Simulation summary

| formula | system | method | result |
|---|---|---|---|
| gaseous MoF3Cl3 | name: trichlorotrifluoromolybdenum | ωB97X-D3(BJ) | shortest centre–ligand Mo–F bond distance 1.824 angstrom; maximum Mo–F distance (central atom to ligand) 1.836 angstrom; shortest centre–ligand Mo–Cl bond distance 2.244 angstrom; maximum Mo–Cl distance (central atom to ligand) 2.256 angstrom; smallest ∠(Cl–Mo–Cl) 92 degrees; widest Cl–Mo–Cl angle 177 degrees |
| gaseous MoF4Cl | - | PBE0-D3(BJ) | r_min(Mo–F), centre to ligand 1.797 angstrom; longest Mo–F coordination distance at the Mo center 1.867 angstrom; d(Mo-Cl), centre to ligand 2.213 angstrom; intrinsic atomic orbital (IAO) charge of the central Mo atom 1.95 e; Bader partial charge on the Mo centre 2.73 e |
| gaseous MoF4(OH)⁻ | triplet, anion of: tetrafluoro(hydroxo)molybdenum | ωB97X-D3(BJ) | shortest centre–ligand Mo–F bond distance 1.886 angstrom; maximum Mo–F distance (central atom to ligand) 2.008 angstrom; Mo–O distance 1.886 angstrom; smallest ∠(F–Mo–F) 90 degrees; widest F–Mo–F angle 178 degrees; minimum bond angle θ(F–Mo–O) 84 degrees |